DFT results

formula; symmetry; case; theory; remark; result
tetragonal YFe₄Si₂; P4₂/mnm; -; PBEsol+DMFT; -; "largest persistent d-electron local moment in the paramagnet 0.689 μB; maximum short-time (τ = 0) d-shell moment 1.886 μB; quasiparticle mass renormalization 1.926"
trigonal NbTi₂C₃; P3̄m1; -; PBEsol+DMFT; -; "largest persistent d-electron local moment in the paramagnet 0.044 μB; maximum short-time (τ = 0) d-shell moment 1.644 μB"
cubic Nb₆TeSe; Pm3̄; -; PBEsol+DMFT; -; "largest persistent d-electron local moment in the paramagnet 0.084 μB; maximum short-time (τ = 0) d-shell moment 1.730 μB; quasiparticle mass renormalization 1.094"
AgNi2AsO6; R3; Zn substituting for Ag, 1 in 4; PBEsol+DMFT; -; "largest persistent d-electron local moment in the paramagnet 1.839 μB; maximum short-time (τ = 0) d-shell moment 1.891 μB"
tetragonal Cu₂NiAlTe₄; I4̄2m; -; PBEsol+DMFT; -; "largest persistent d-electron local moment in the paramagnet 0.298 μB; maximum short-time (τ = 0) d-shell moment 1.029 μB; quasiparticle mass renormalization 1.379"
RuCo2Ni; P-6m2; In substituting for Ru, 1 in 9; PBEsol+DMFT; -; "largest persistent d-electron local moment in the paramagnet 0.854 μB; maximum short-time (τ = 0) d-shell moment 1.648 μB"
orthorhombic V₃FeMn₂Ge₂N₂; Fmm2; -; PBEsol+DMFT; -; "largest persistent d-electron local moment in the paramagnet 1.596 μB; maximum short-time (τ = 0) d-shell moment 2.470 μB; quasiparticle mass renormalization 2.530"
RbMnSe2; I-4m2; -; PBEsol+DMFT; -; "largest persistent d-electron local moment in the paramagnet 3.744 μB; maximum short-time (τ = 0) d-shell moment 3.917 μB"
Ti2W2CN; I-4m2; (100) surface, 4.2 Å film; PBEsol+DMFT; -; "largest persistent d-electron local moment in the paramagnet 0.140 μB; maximum short-time (τ = 0) d-shell moment 1.543 μB; quasiparticle mass renormalization 1.112"
rhombohedral In₂S₃; R3̄c; Ru_In defect, 1-in-12 replacement; PBEsol+DMFT; -; "largest persistent d-electron local moment in the paramagnet 0.671 μB; maximum short-time (τ = 0) d-shell moment 1.488 μB"
tetragonal Sc₂CoGa; P4/mmm; -; PBEsol+DMFT; -; "largest persistent d-electron local moment in the paramagnet 0.478 μB; maximum short-time (τ = 0) d-shell moment 1.517 μB"
monoclinic W₂V₂S₇Se; Cm; neutral Va_V defect (site 1 of 2), supercell size: 24 atoms; PBEsol+DMFT; doubtful: the cell, or its vacuum, may be too small for this result; largest persistent d-electron local moment in the paramagnet 0.312 μB